formula  space group  system  method  cleavage energy E_cl [J/m2]
WMo2S6  #8  2D form, 1 layer thick  SevenNet-l3i5+D3(BJ) (machine-learned potential)  0.54